Calculated properties

[optB88-vdW//r2SCAN+rVV10] amorphous HfO2 with 6.7 OH per nm², HfI4 adsorbed on a full inhibitor layer of aniline (bound by aniline + OH* → C6H6N* + H2O; 4.2 per nm²), less one molecule per cell,, 1.19 nm² cell (remark: not checked against measurements; one patch of a glass that a learned potential made): adsorption energy for molecular (undissociated) adsorption, negative if favourable = -0.87 eV
[optB88-vdW//rev-vdW-DF2] Langmuir–Hinshelwood step cyclo[CH(O)CHCH2CHCHCH](a) + O(a) → cyclo[CCH(O)CHCH2CHCH](a) + OH(a) over Ir(211) (remark: not checked against measurements): ΔrE for separately adsorbed species = 0.49 eV
[HSE06 (relaxed in HSE06)] one added water molecule (whole or as two hydroxyls) in amorphous Ga-Zn oxide (Ga:Zn = 1:1), at a site beside a void where it rests at charge 0 as two hydroxyls, with O bonded to Ga at 1.85 Å, Zn at 1.99 Å, Zn at 2.49 Å, and O bonded to Ga at 1.98 Å, Zn at 2.01 Å, Zn at 2.09 Å (remark: a learned potential made the glass; not checked against measurements, and a related check on crystals missed; one site in one model; includes a lasting rearrangement of the glass): energy of the hydroxyl pair with respect to the undissociated molecule = -0.26 eV
[ωB97X-D3(BJ)] gaseous CH2FO⁻, singlet, anion of: fluoromethoxy radical: zero point energy (ZPE) = 0.811 eV, lowest normal-mode frequency (harmonic) = 321 cm-1, highest harmonic vibrational frequency = 2783 cm-1
[ωB97M-V without VV10//ωB97X-D3(BJ)] gaseous CoF4, name: cobalt tetrafluoride: net dipole moment = 0.00 D
[scalar-relativistic ωB97M-V] isolated neutral F–Ne diatomic system, for the lowest-energy unrestricted determinant found (remark: unlike r2SCAN's): net number of unpaired spins at a separation of 0.3 Å = 3, net number of unpaired spins at a separation of 0.4 Å = 1
[r2SCAN on r2SCAN+rVV10 geometries] (2×2)-O/Ru(0001) (0.25 ML, hcp hollow), C atom (in C4H10Ga; bonded to 3 H and C; one of 2 alike) of reacted GaEt3 (split into C4H10Ga (on Ru) and C2H5 (on Ru)), adsorbate coverage of 0.99 per nm² (remark: other products may be lower): C Bader charge (ground state) = -0.03 e, Bader charge of C with the core hole (hole charge included) = -1.12 e, ΔN_Bader of the adsorbate (core-hole state minus ground state, overestimates charge transfer) = 0.53
[rev-vdW-DF2//r2SCAN+rVV10] hydroxylated α-Al2O3(0001), with 15.3 bridging OH per nm², reaction O-MoF5* + H2O → O-MoF4(OH)* + HF (co-reactant's ligand exchange; following O-H* + MoF6 → O-MoF5* + HF; the grafted Mo is bonded to one O of the surface), 1.37 nm² cell (remark: r2SCAN+rVV10 missed its lab check on barriers; the saddle may be that of another motion): Ea from the adsorbed state = 0.75 eV, TS energy vs. separated reactants = 0.08 eV, backward barrier from the adsorbed products = 0.70 eV
[CCSD(T)//ωB97X-D3(BJ)] gas-phase ion-pair formation e⁻ + Sb(iPr)Cl2 → SbCl2⁻ + iPr⁺ + e⁻ (remark: not checked against measurements; a ground state's spin is unsure): thermochemical threshold at 0 K = 7.86 eV
[r2SCAN-D4//ωB97X-D3(BJ)] electron-impact ion-pair formation from gas-phase GeClI3 giving GeI3⁺ and Cl⁻ (remark: not checked against measurements): thermochemical threshold at 0 K = 7.48 eV
[rev-vdW-DF2] reaction Mo((CH3)3CNH)(NH)* → Mo((CH3)3CN)(NH)* + H* on Mo/N-terminated β-Mo2N(001) (remark: the barrier may be too low, as DFT didn't follow the whole path): nitrogen-hydrogen distance in the activated complex (bond being broken) = 1.45 Å, transition-state imaginary-mode wavenumber with immobile slab atoms, sign dropped = 1239 cm-1, net QTAIM charge on the adsorbate in the transition state = -0.72 e, zero-point energy contribution to the forward activation barrier = -0.16 eV
[ωB97M-V//PBE0-D3(BJ)] gas-phase reaction In(OMe) → In + OMe (remark: not checked against measurements; spin-orbit coupling is treated only roughly): bond dissociation enthalpy (BDE) at 298 K = 324.8 kJ mol⁻¹, Gibbs energy change on reaction at 298 K and 1 bar = 295 kJ mol⁻¹, Gibbs energy change on reaction at 500 K and 1 bar = 272 kJ mol⁻¹, Gibbs energy change on reaction at 700 K and 1 bar = 249 kJ mol⁻¹
[B3LYP-D4/C-PCM] the second intermediate in the aqueous cleavage of the Si-Si bond of Si(OH)3-SiH3 (a cluster model of silicon) by OH⁻ with N(CH3)4⁺, 3 further explicit waters, etchant at 1 mol/L, its parts already together, associative path; at this point: with the bond broken and a new group on the center: Si–Si(leaving group) distance = 4.412 Å
[r2SCAN on r2SCAN+rVV10 geometries] bare RuAl(110), surface Ru atom (bonded to 6 Al and 4 Ru, and to 2 Cl of the adsorbate; 0.2 Å above the adsorbate-free surface's top heavy atom) beside reacted InCl3 (split into ClIn (on Ru) and 2 × Cl (on Al and Ru)), coverage 1.00 per nm² (remark: other products may be lower): Ru Bader charge (ground state) = -1.17 e, Bader charge of Ru with the core hole (hole charge included) = -1.08 e
[HSE06] β-Si3N4, Re_{Si}, total magnetic moment 2 μB for q = +1 and 1 μB for q = 0: (0/+1) donor level above the valence band = 2.16 eV, donor ionization energy (0/+1) = 3.60 eV
[LDA on r2SCAN+rVV10 geometries] slab model of the orthorhombic Pca21 ZrO2 (001) surface (free-standing, 6 cation layers), polar axis c, in-plane lattice relaxed, with areas as cut, with 1 × (OH⁻ added on the positive face and H⁺ added on the negative face) per 27 Å² cell (remark: not checked against measurements; rough, as the bare film leaves this phase): H2O adsorption energy per pair of charges placed on the faces, relative to the clean slab (negative if exothermic) = 0.183 eV
[LDA] tetragonal HfO2 in P42/nmc with Al at 6.25% and Ti at 3.12% of the cation sites and O vacancies at 1.56% of the O sites for charge neutrality, unstressed, disorder represented by a single Hf29Al2TiO63 quasirandom cell (remark: the same calculation in r2SCAN+rVV10 missed its lab check; the tetragonal cell is distorted, and is tetragonal only on average): average low-frequency dielectric constant at constant strain = 26.4, ε_min^S (static, smallest principal value) = 19.8, intermediate principal value of the clamped static dielectric tensor = 28.6, highest principal static relative permittivity at constant strain = 30.8
[LC-ωPBE-D3(BJ)/SMD//B3LYP-D4] water-induced In–P bond scission in aqueous InCl2(H2O)-PH2 (a molecular model of InP), hydrolyzed in pure water, 3 more waters included explicitly (remark: this method missed its lab check; includes the metal's uptake of water; the metal may hold too few waters): reactant-complex free energy at 25 °C, referenced to the free reactants = 3.5 kJ mol⁻¹, Gibbs energy at 25 °C of the hydrogen-transfer transition state TS1 with respect to the infinitely separated reactants = 65.6 kJ mol⁻¹, G(intermediate) − G(separated reactants) at 25 °C (bond intact, no new metal-bound group other than water) = 19.4 kJ mol⁻¹, G(TS2) − G(separated reactants) for the In–P bond-breaking step at 25 °C = 35.4 kJ mol⁻¹, relative Gibbs energy of the post-reaction complex (25 °C, separated reactants as zero) = 28.7 kJ mol⁻¹
[LDA] 4-layer stack of BN in Ab Ca Ab Bc stacking, stacking sequence read from the bottom up, capital letters denote anions (remark: not checked against measurements): change in average atomic-site electrostatic potential from layer 1 to layer 2 (numbered from the bottom up) = -126.2 mV, change in average atomic-site electrostatic potential from layer 2 to layer 3 (numbered from the bottom up) = 142.4 mV, change in average atomic-site electrostatic potential from layer 3 to layer 4 (numbered from the bottom up) = 131.1 mV
[r2SCAN+rVV10] Zn single atom on defective free-standing 1H-MoS2 monolayer with a four-atom vacancy (1 Mo + 3 neighbouring S) cut from the upper side, landing site when arriving from above (remark: this method missed its lab check): vertical displacement from the sheet midplane, upward positive = 0.01 Å
[transition-state theory on optB88-vdW//r2SCAN+rVV10] clean (110) facet of W, reaction HfCp2Me2 → Hf(C5H5)2Me* + Me* (HfCp2Me2 = bis(cyclopentadienyl)dimethylhafnium) at a full inhibitor layer of acetic acid (bound by AcOH → C2H3O2* + ½ H2; 7.4 per nm²), cell footprint 1.48 nm², gas pressure set to 10 Pa (remark: not checked against measurements; from a constrained structure, not a true saddle; with estimated vibrations): lg(k/s⁻¹) for the reaction starting from the adsorbed state, 250 °C = -56.4
[r2SCAN+rVV10] otherwise H-covered 4H-SiC(0001), reaction C2H5* → H* + C2H4(g) (β-hydride elimination; the group's β H atom goes to the Si atom that bore the alkyl) at two neighbouring top atoms (Si-C2H5 and Si-H), 0.98 nm² supercell: new H-Si bond length in the product = 1.49 Å
[r2SCAN ΔSCF] tetragonal rutile SnO2, Bi_{Sn}, charge +1, atom: Sn with 6 O at 2.05 to 2.09 Å, 3.2 Å from the defect (remark: such values missed their lab check, which had only other elements): Sn 3d core-level binding energy shift from the defect-free crystal = 0.41 eV, Sn 3d initial-state CLS vs. defect-free bulk = 0.43 eV, final-state contribution to the Sn 3d core-level shift relative to the perfect crystal = -0.02 eV
[r2SCAN+rVV10//rev-vdW-DF2] SiI3N(C(CH3)(NCH3))(CH3)* → Me-amd* + SiI3* on the Ni/Si-terminated NiSi(111) surface, Me-amd: N,N'-dimethylacetamidinate (remark: the same calculation in rev-vdW-DF2 missed its lab check; a lower path, on which other bonds change too, may exist; only an estimate, as no saddle converged): transition-state energy referenced to the vapour-phase reactant = -0.54 eV
[LAK ΔSCF on r2SCAN geometries] amorphous In-Ga-Zn oxide (In:Ga:Zn = 3:1:2), Zn atom (neighbours O at 1.91, 2.01 and 2.05 Å; H at 1.67 Å; nearest metal Zn at 2.66 Å; 1.67 Å from the defect) at an O vacancy holding one H (charge -1; as H on metal; the missing O was bonded to 2 In and 2 Zn; nearest metals In at 1.3 Å, In at 1.7 Å, In at 2.8 Å, Zn at 3.8 Å and Ga at 3.8 Å) (remark: not checked against measurements; a learned potential made the glass; metals trap two of the electrons, and in HSE06 such forms are almost never as stable as charge +1; without the cell's charged background, about 0.2 eV higher per unit of positive charge): Zn 2p XPS binding energy shift vs. the mean over Zn atoms in the defect-free film = 0.12 eV
[B2GP-PLYP-D3(BJ)//ωB97X-D3(BJ)] the gas-phase dissociative electron attachment e⁻ + MoCpCl(CO) → MoCpCl⁻ + CO (remark: not checked against measurements): thermochemical threshold at 0 K = 0.47 eV
[ωB97M-V/SMD//B3LYP-D4 with no outer waters] aqueous-phase ligand exchange between [VCl5(H2O)] and Cl⁻ yielding [VCl6]⁻ + H2O (remark: this method missed its lab check; the method's mean absolute error on like measurements is 8.1 log units): log10 of the stability constant at 25 °C = 7.3, standard reaction Gibbs energy at 25 °C = -41.6 kJ mol⁻¹
[r2SCAN+rVV10] clean (0001) facet of Co, H2 adsorbed, surface cell area 0.84 nm²: μ_cell(after adsorption) − μ_cell(before adsorption), positive for the positive end outward = 0.15 e Å, Φ(with adsorbate) − Φ(without adsorbate) = -0.30 eV, shift in the adsorption energy due to zero-point vibrations = 0.08 eV, entropy change on adsorption (harmonic approximation, 250 °C, 1 bar) = -98 J/(mol K)
[r2SCAN+rVV10] acetic acid adsorbed on Si(100)-(2×1), with one OH and one H on each dimer, and every OH on the same side of the row, not dissociated, surface concentration 0.85E14 cm-2 (remark: not checked against measurements; at best metastable, as a reacted form is lower in r2SCAN+rVV10): E_slab+ads − E_slab − E_ads,free = -0.78 eV
[PBEsol on rescaled r2SCAN geometries] Mo (space group Im-3m), freestanding 2.9 nm (110) film, slab of 13 atomic layers, ordered N adlayer (7.1 atoms/nm²) on the top surface, 300 K, transport along [001] (remark: not checked against measurements): ballistic conductance per unit width G/W = 35.6 G₀/nm, ballistic conductance normalised to cross-sectional area = 0.960 ×10¹⁵ S/m², bulk-normalized ballistic conductance per area = 0.732, electrical conductivity normalized to the bulk value for the same constant relaxation time = 0.590, ballistic conductance normalized to the clean-film value in the same crystallographic direction = 0.717
[harmonic transition-state theory on RPBE//rev-vdW-DF2] reaction Ni(dmap)* + O* → Ni(CH3N(CH3)CH2C(CH3)O)* + OH* on Ni(111), dmap: 1-dimethylamino-2-propoxide: log10 of the forward rate constant in site⁻¹ s⁻¹ at 200 °C and unit coverages = 1.4, log10 of the forward rate constant in site⁻¹ s⁻¹ at 300 °C and unit coverages = 3.5, log10 of the forward rate constant in site⁻¹ s⁻¹ at 400 °C and unit coverages = 4.9, base-10 logarithm of the per-site reverse rate constant in s⁻¹ at 300 °C and unit coverages = 3.5
[HSE06] wurtzite GaN (space group P63mc), Al on Ga's site next to interstitial N, charge +1, spin 1, about Cs symmetry, nucleus: Ga with 4 N at 1.92 to 1.95 Å, 4.56 Å from the atom with the most spin, mean of 2 alike (remark: the isotropic part lacks core polarization): Fermi contact term for ⁶⁹Ga = 5.63 MHz, dipolar hyperfine coupling T(⁶⁹Ga) (A∥ = A_iso + 2T) = 0.90 MHz